1. amorphous Al2O3 surface bearing 7.2 OH groups per nm², reaction MoF6 → MoF5* + F* at a full inhibitor layer of butylphosphonic acid (bound by BuPO3H2 + OH* → PC4H10O3* + H2O; 5.4 per nm²), 1.11 nm² supercell: optB88-vdW//r2SCAN+rVV10 (remark: not checked against measurements; from a constrained structure, not a true saddle; one patch of a glass that a learned potential made; the reference layer relaxed to a lower form; the slab has a lower form) shift of the transition-state energy by the inhibitor (inhibited less uninhibited surface, each at its best site) 6.17 eV
2. methylated amorphous SiO2 (a model of SiOCH), with 2.8 Si-CH3 and 1.4 OH per nm², reaction O-H* + Ru(EtCp)(dmpd) → O-Ru(EtCp)* + Hdmpd (Ru(EtCp)(dmpd) = (2,4-dimethylpentadienyl)(ethylcyclopentadienyl)ruthenium) at a full inhibitor layer of bis(dimethylamino)dimethylsilane (bound by SiMe2(NMe2)2 + H* → SiC4H12N* + C2H7N; 0.7 per nm²), 1.45 nm² cell: rev-vdW-DF2//r2SCAN+rVV10 (remark: not checked against measurements; a spectator ligand has slipped on or left its metal; one patch of a glass that a learned potential made; the slab may have a lower form; the top may be a constrained point on the way into the layer) shift of the transition-state energy by the inhibitor (inhibited less uninhibited surface, each at its best site) 0.68 eV